Computed values

Cu2O(111) (clean surface), surface Cu atom (bonded to O, and to Cl of the adsorbate; 0.7 Å below the adsorbate-free surface's top heavy atom) beside reacted SiHCl3 (split into Cl2HSi (on Cu and O) and Cl (on Cu)), surface coverage 0.81 nm⁻² | PBEsol ΔSCF on r²SCAN+rVV10 geometries (remark: its lab check passed, but had no case like this; another termination may be more stable; the surface is metastable, as it has a lower form; includes a rearrangement of the slab; other products may be lower; less sure for a transition metal in a compound) | Cu 2p3/2 binding energy shift relative to the substrate peak 0.32 eV